Relaxed structures from a DFT study of SiH adsorbed on Si-terminated Mo3Si(110) precovered with 14.8 Si per nm²

They can include metastable forms and reference structures, such as a clean host or a free molecule. Learned potentials proposed many of the starting structures, and made any amorphous part.

A slab (HMo48Si45), relaxed in rev-vdW-DF2 with the first 32 atoms held:
94
Lattice="11.9807 0 0 -3.9936 11.2955 0 0 0 25" pbc="T T F"
Si 5.99 0 6
Si 9.984 1.412 6
Si 1.997 2.824 6
Si 5.99 4.236 6
Si -1.997 5.648 6
Si 1.997 7.06 6
Si 5.99 8.472 6
Si -1.997 9.884 6
Mo 0.499 0.706 6.865
Mo 3.494 0.706 6.865
Mo -0.499 3.53 6.865
Mo 8.486 3.53 6.865
Mo 4.493 6.354 6.865
Mo 7.488 6.354 6.865
Mo 0.499 9.178 6.865
Mo 3.494 9.178 6.865
Mo 7.987 0.706 7.729
Mo 5.99 2.118 7.729
Mo 3.994 3.53 7.729
Mo 1.997 4.942 7.729
Mo 0 6.354 7.729
Mo -1.997 7.766 7.729
Mo 7.987 9.178 7.729
Mo 5.99 10.589 7.729
Mo 1.498 2.118 8.594
Mo 10.483 2.118 8.594
Mo 6.489 4.942 8.594
Mo 9.485 4.942 8.594
Mo 2.496 7.766 8.594
Mo 5.491 7.766 8.594
Mo -1.498 10.589 8.594
Mo 1.498 10.589 8.594
Si 3.996 1.397 9.42
Si -0.004 4.25 9.44
Si -0.016 8.479 9.437
Si 4.004 9.88 9.437
Si 7.987 11.289 9.42
Si 7.984 2.838 9.478
Si 4.001 5.651 9.454
Si 7.982 7.053 9.48
Mo 9.439 0.669 10.314
Mo 6.552 0.77 10.326
Mo 5.462 3.465 10.324
Mo 2.528 3.592 10.312
Mo 1.444 6.299 10.327
Mo -1.463 6.395 10.324
Mo -2.536 9.119 10.324
Mo 6.544 9.246 10.306
Mo 1.972 0.727 11.127
Mo 0.007 2.13 11.051
Mo 1.987 9.179 11.053
Mo 9.991 3.511 11.155
Mo 8.013 4.939 11.217
Mo 6.004 6.343 11.184
Mo 3.98 7.757 11.157
Mo -0.015 10.608 11.194
Mo 4.381 1.955 12.067
Mo 3.597 5.037 12.146
Mo 7.642 10.767 12.139
Mo -0.431 7.918 12.157
Mo 4.401 10.488 12.156
Mo 0.475 4.771 12.254
Mo 8.373 7.702 12.262
Mo 7.535 2.164 12.353
Si 6.012 8.623 12.635
Si 10.036 1.35 12.669
Si 2.062 2.837 12.715
Si 5.92 4.099 12.742
Si -1.866 5.745 12.723
Si 1.907 6.981 12.68
Si -2.04 9.771 12.729
Si 2.053 11.278 12.675
Si 2.916 8.995 13.591
Si -1.223 3.505 13.711
Si 4.804 6.736 13.665
Si 1.403 0.662 13.792
Si 7.13 6.027 13.79
Si 8.423 4.009 13.874
Si -0.245 11.155 13.902
Si 3.966 3.39 14.213
Si 0.654 8.932 14.321
Si 8.63 0.488 14.435
Si -1.671 7.469 14.385
Si 7.467 9.398 14.403
Si 5.494 1.572 14.477
Si 1.374 5.626 14.632
Si 11.178 0.427 14.75
Si 0.881 3.297 14.791
Si 4.942 9.333 14.766
Si 3.652 5.446 15.261
Si 7.541 2.333 15.365
Si 8.197 7.437 15.382
Si 0.123 7.209 15.84
H 0.112 7.21 17.342

A slab (HMo48Si45), relaxed in rev-vdW-DF2 with the first 32 atoms held:
94
Lattice="11.9807 0 0 -3.9936 11.2955 0 0 0 25" pbc="T T F"
Si 5.99 0 6
Si 9.984 1.412 6
Si 1.997 2.824 6
Si 5.99 4.236 6
Si -1.997 5.648 6
Si 1.997 7.06 6
Si 5.99 8.472 6
Si -1.997 9.884 6
Mo 0.499 0.706 6.865
Mo 3.494 0.706 6.865
Mo -0.499 3.53 6.865
Mo 8.486 3.53 6.865
Mo 4.493 6.354 6.865
Mo 7.488 6.354 6.865
Mo 0.499 9.178 6.865
Mo 3.494 9.178 6.865
Mo 7.987 0.706 7.729
Mo 5.99 2.118 7.729
Mo 3.994 3.53 7.729
Mo 1.997 4.942 7.729
Mo 0 6.354 7.729
Mo -1.997 7.766 7.729
Mo 7.987 9.178 7.729
Mo 5.99 10.589 7.729
Mo 1.498 2.118 8.594
Mo 10.483 2.118 8.594
Mo 6.489 4.942 8.594
Mo 9.485 4.942 8.594
Mo 2.496 7.766 8.594
Mo 5.491 7.766 8.594
Mo -1.498 10.589 8.594
Mo 1.498 10.589 8.594
Si 11.977 0.005 9.442
Si 4 1.395 9.436
Si -0.022 4.226 9.445
Si 4.007 5.653 9.445
Si 0.003 8.493 9.445
Si 7.994 2.83 9.462
Si 7.997 7.064 9.469
Si 3.989 9.877 9.453
Mo 9.43 0.659 10.303
Mo 6.525 0.776 10.321
Mo 5.477 3.476 10.299
Mo 2.525 3.579 10.299
Mo 1.47 6.306 10.301
Mo -1.48 6.398 10.304
Mo 6.546 9.216 10.295
Mo -2.518 9.128 10.353
Mo 1.979 0.731 11.084
Mo 1.989 9.19 11.138
Mo -0.015 2.123 11.158
Mo 9.933 3.51 11.197
Mo 7.967 4.951 11.17
Mo 6.004 6.39 11.152
Mo 3.964 7.766 11.157
Mo -0.023 10.605 11.224
Mo 4.37 1.995 12.117
Mo 0.374 4.8 12.102
Mo 3.626 5.042 12.118
Mo -0.384 7.858 12.115
Mo 7.592 10.697 12.143
Mo 4.389 10.486 12.152
Mo 7.52 2.196 12.321
Mo 8.458 7.698 12.327
Si 6.055 0.07 12.713
Si 9.975 1.25 12.676
Si 2.039 2.986 12.73
Si 5.929 4.149 12.719
Si -1.952 5.755 12.735
Si 5.993 8.604 12.658
Si 1.916 6.814 12.766
Si -2.054 9.874 12.77
Si 0.892 1.046 13.615
Si 3.263 8.659 13.566
Si 0.973 9.275 13.618
Si 3.161 0.444 13.719
Si -0.917 3.236 13.671
Si 5.068 6.506 13.656
Si 8.748 3.901 13.796
Si 7.402 5.905 13.791
Si 3.856 3.553 14.321
Si -0.14 6.208 14.289
Si 8.496 0.514 14.438
Si 5.678 2.029 14.382
Si -1.602 8.161 14.404
Si 7.398 9.329 14.439
Si 0.997 4.114 14.777
Si 3.075 5.84 14.758
Si 11.024 0.364 14.871
Si 4.922 9.528 14.957
Si 1.028 11.138 15.108
Si 7.729 2.494 15.412
Si 8.377 7.428 15.371
H 1.322 10.621 16.492

A slab (HMo48Si45), relaxed in rev-vdW-DF2 with the first 32 atoms held:
94
Lattice="11.9807 0 0 -3.9936 11.2955 0 0 0 25" pbc="T T F"
Si 5.99 0 6
Si 9.984 1.412 6
Si 1.997 2.824 6
Si 5.99 4.236 6
Si -1.997 5.648 6
Si 1.997 7.06 6
Si 5.99 8.472 6
Si -1.997 9.884 6
Mo 0.499 0.706 6.865
Mo 3.494 0.706 6.865
Mo -0.499 3.53 6.865
Mo 8.486 3.53 6.865
Mo 4.493 6.354 6.865
Mo 7.488 6.354 6.865
Mo 0.499 9.178 6.865
Mo 3.494 9.178 6.865
Mo 7.987 0.706 7.729
Mo 5.99 2.118 7.729
Mo 3.994 3.53 7.729
Mo 1.997 4.942 7.729
Mo 0 6.354 7.729
Mo -1.997 7.766 7.729
Mo 7.987 9.178 7.729
Mo 5.99 10.589 7.729
Mo 1.498 2.118 8.594
Mo 10.483 2.118 8.594
Mo 6.489 4.942 8.594
Mo 9.485 4.942 8.594
Mo 2.496 7.766 8.594
Mo 5.491 7.766 8.594
Mo -1.498 10.589 8.594
Mo 1.498 10.589 8.594
Si 0.004 0.003 9.449
Si 3.987 1.394 9.437
Si -0.011 4.236 9.448
Si 4.013 5.663 9.443
Si -0.011 8.481 9.432
Si 3.989 9.867 9.45
Si 7.995 2.828 9.477
Si 7.992 7.068 9.465
Mo 9.429 0.655 10.288
Mo 6.52 0.755 10.323
Mo 5.484 3.484 10.294
Mo 2.547 3.601 10.263
Mo 1.489 6.293 10.327
Mo -1.475 6.408 10.317
Mo 6.53 9.224 10.301
Mo -2.532 9.131 10.353
Mo 1.998 0.718 11.142
Mo 1.985 9.144 11.097
Mo -0.008 2.125 11.152
Mo 9.961 3.527 11.192
Mo 7.983 4.966 11.169
Mo 6.007 6.376 11.17
Mo 3.963 7.742 11.163
Mo 0.009 10.577 11.227
Mo 4.382 2.011 12.07
Mo 0.405 4.801 12.137
Mo -0.367 7.867 12.117
Mo 7.581 10.685 12.138
Mo 3.644 5.047 12.166
Mo 4.389 10.445 12.153
Mo 7.514 2.196 12.291
Mo 8.436 7.696 12.331
Si 2.09 2.988 12.611
Si 6.083 0.034 12.717
Si 9.931 1.244 12.651
Si 5.962 4.141 12.726
Si -1.956 5.75 12.743
Si 5.985 8.576 12.668
Si 1.953 6.875 12.814
Si -2.075 9.889 12.762
Si 0.626 1.199 13.55
Si 2.935 8.908 13.626
Si -0.956 3.23 13.663
Si 5.107 6.507 13.742
Si 3.416 0.363 13.764
Si 8.698 3.857 13.811
Si 7.431 5.896 13.826
Si 0.659 9.58 13.778
Si 5.715 1.836 14.309
Si -0.178 6.292 14.274
Si 4.009 3.51 14.372
Si 7.517 9.272 14.413
Si 8.639 0.391 14.473
Si -1.448 8.34 14.495
Si 0.912 4.268 14.745
Si 3.089 5.758 14.771
Si 4.934 9.29 14.811
Si 11.044 0.208 14.986
Si 2.198 2.088 15.129
Si 8.519 7.405 15.344
Si 7.709 2.332 15.397
H 1.844 1.771 16.559

A slab (HMo48Si45), relaxed in rev-vdW-DF2 with the first 32 atoms held:
94
Lattice="11.9807 0 0 -3.9936 11.2955 0 0 0 25" pbc="T T F"
Si 5.99 0 6
Si 9.984 1.412 6
Si 1.997 2.824 6
Si 5.99 4.236 6
Si -1.997 5.648 6
Si 1.997 7.06 6
Si 5.99 8.472 6
Si -1.997 9.884 6
Mo 0.499 0.706 6.865
Mo 3.494 0.706 6.865
Mo -0.499 3.53 6.865
Mo 8.486 3.53 6.865
Mo 4.493 6.354 6.865
Mo 7.488 6.354 6.865
Mo 0.499 9.178 6.865
Mo 3.494 9.178 6.865
Mo 7.987 0.706 7.729
Mo 5.99 2.118 7.729
Mo 3.994 3.53 7.729
Mo 1.997 4.942 7.729
Mo 0 6.354 7.729
Mo -1.997 7.766 7.729
Mo 7.987 9.178 7.729
Mo 5.99 10.589 7.729
Mo 1.498 2.118 8.594
Mo 10.483 2.118 8.594
Mo 6.489 4.942 8.594
Mo 9.485 4.942 8.594
Mo 2.496 7.766 8.594
Mo 5.491 7.766 8.594
Mo -1.498 10.589 8.594
Mo 1.498 10.589 8.594
Si 0.001 0.009 9.438
Si 7.985 2.844 9.419
Si -0.007 4.226 9.449
Si 4.003 5.649 9.44
Si 7.987 7.05 9.447
Si 3.993 1.416 9.464
Si -0.001 8.481 9.465
Si 3.988 9.872 9.455
Mo 9.441 0.645 10.292
Mo 6.514 0.746 10.291
Mo 5.451 3.463 10.338
Mo 2.518 3.571 10.306
Mo 1.447 6.305 10.289
Mo -1.446 6.4 10.317
Mo -2.512 9.139 10.333
Mo 6.52 9.233 10.297
Mo 2.013 0.694 11.129
Mo 9.989 3.512 11.117
Mo 0.03 2.116 11.161
Mo 7.999 4.936 11.21
Mo 5.984 6.348 11.171
Mo 3.998 7.771 11.155
Mo 1.984 9.185 11.159
Mo 0.023 10.607 11.181
Mo 7.58 2.235 12.086
Mo 3.61 5.045 12.074
Mo 8.378 7.621 12.096
Mo 7.62 10.677 12.115
Mo 0.422 4.836 12.188
Mo -0.484 7.864 12.236
Mo 4.483 10.457 12.216
Mo 4.356 1.98 12.277
Si 1.996 6.919 12.63
Si 6.213 0.174 12.723
Si 9.945 1.316 12.651
Si 2.086 2.989 12.749
Si 5.947 4.072 12.733
Si -1.892 5.712 12.727
Si 6.118 8.6 12.717
Si -2.02 9.785 12.776
Si -1.1 3.379 13.631
Si 3.007 8.912 13.578
Si 2.722 0.547 13.685
Si 0.491 1.249 13.673
Si 7.241 6.003 13.71
Si 4.91 6.631 13.678
Si 8.586 3.992 13.831
Si 0.764 9.483 13.756
Si 8.069 9.175 14.258
Si 4.27 3.462 14.38
Si -2.3 7.416 14.395
Si 0.904 6.04 14.522
Si 9.114 0.181 14.594
Si 4.824 0.473 14.583
Si 7.609 1.996 14.628
Si 0.918 3.628 14.804
Si 4.977 9.021 14.818
Si 3.283 5.512 14.929
Si -0.223 7.966 15.327
Si 7.427 11.204 15.276
Si 5.642 2.249 15.878
H 5.693 2.203 17.377

A slab (HMo48Si45), relaxed in rev-vdW-DF2 with the first 32 atoms held:
94
Lattice="11.9807 0 0 -3.9936 11.2955 0 0 0 25" pbc="T T F"
Si 5.99 0 6
Si 9.984 1.412 6
Si 1.997 2.824 6
Si 5.99 4.236 6
Si -1.997 5.648 6
Si 1.997 7.06 6
Si 5.99 8.472 6
Si -1.997 9.884 6
Mo 0.499 0.706 6.865
Mo 3.494 0.706 6.865
Mo -0.499 3.53 6.865
Mo 8.486 3.53 6.865
Mo 4.493 6.354 6.865
Mo 7.488 6.354 6.865
Mo 0.499 9.178 6.865
Mo 3.494 9.178 6.865
Mo 7.987 0.706 7.729
Mo 5.99 2.118 7.729
Mo 3.994 3.53 7.729
Mo 1.997 4.942 7.729
Mo 0 6.354 7.729
Mo -1.997 7.766 7.729
Mo 7.987 9.178 7.729
Mo 5.99 10.589 7.729
Mo 1.498 2.118 8.594
Mo 10.483 2.118 8.594
Mo 6.489 4.942 8.594
Mo 9.485 4.942 8.594
Mo 2.496 7.766 8.594
Mo 5.491 7.766 8.594
Mo -1.498 10.589 8.594
Mo 1.498 10.589 8.594
Si 0.013 0.01 9.443
Si 4.001 1.412 9.437
Si 3.985 5.646 9.428
Si 3.974 9.873 9.441
Si 7.99 2.841 9.476
Si -0.018 4.223 9.462
Si 7.991 7.047 9.45
Si -0.007 8.481 9.456
Mo 6.537 0.747 10.308
Mo 9.436 0.65 10.282
Mo 5.485 3.492 10.347
Mo 2.516 3.589 10.309
Mo 1.435 6.306 10.312
Mo -1.457 6.413 10.323
Mo -2.509 9.111 10.318
Mo 6.522 9.238 10.27
Mo 1.997 0.73 11.127
Mo 5.973 6.359 11.114
Mo 3.985 7.767 11.116
Mo 1.959 9.138 11.135
Mo -0.018 2.117 11.172
Mo 9.953 3.529 11.169
Mo 7.977 4.97 11.215
Mo 0 10.601 11.202
Mo 4.385 1.993 12.104
Mo 3.649 5.062 12.119
Mo 7.638 10.664 12.114
Mo 0.432 4.823 12.19
Mo 8.369 7.62 12.154
Mo 4.416 10.44 12.169
Mo 7.511 2.185 12.255
Mo -0.478 7.849 12.318
Si 6.061 8.596 12.631
Si 6.098 0.043 12.706
Si 9.969 1.189 12.654
Si 2.104 2.977 12.744
Si -1.903 5.709 12.738
Si 2.021 6.93 12.674
Si -2.053 9.815 12.717
Si 5.973 4.154 12.808
Si 1.022 0.957 13.642
Si -0.808 3.081 13.578
Si 2.952 8.996 13.624
Si 3.358 0.346 13.747
Si 8.908 3.646 13.713
Si 4.873 6.73 13.675
Si 7.126 6.053 13.754
Si 0.665 9.624 13.803
Si 4.013 3.617 14.306
Si 7.781 9.147 14.337
Si 5.626 1.814 14.354
Si 0.641 6.101 14.444
Si -2.296 7.729 14.427
Si 8.695 0.29 14.503
Si 11.154 0.108 14.798
Si 5.022 9.121 14.789
Si 1.048 3.698 14.857
Si 3.118 5.767 14.882
Si 9.036 5.574 15.128
Si 7.697 2.271 15.333
Si -0.194 8.083 15.387
H 9.369 5.022 16.488
